Computed values

r2SCAN run on InGaZnO4 (amorphous, quench rate = 270 K/ps), O atom (bonded to 3 In and 1 Ga; 3.69 Å from the defect) at an O vacancy holding one H (charge +1; as H on metal; the missing O was bonded to 1 In and 2 Zn; nearest metals Zn at 1.8 Å, In at 2.2 Å, Zn at 2.3 Å, In at 2.8 Å and Ga at 3.1 Å) (remark: such values missed their lab check; a learned potential made the glass; includes a lasting rearrangement of the glass) finished: electric quadrupole coupling constant C_Q of the O-17 nucleus = 2.15 MHz, asymmetry parameter of the nuclear quadrupole interaction = 0.51